Computed values

HSE06@PBE predicts that Li2TaSbO6 [R3] (at 9 GPa) has a theoretical band-gap energy of 5.06 eV.
revPBE gives Ge$_2$NbSi$_2$W [Cm] ((001) biaxial strain, ε = +2%) a theoretical band-gap energy of 0.00 eV.
SCAN gives InGaPI [P4mm] a theoretical band-gap energy of 0.00 eV.
WC gives PbSnBi2 [P-6m2] a theoretical band-gap energy of 0.00 eV.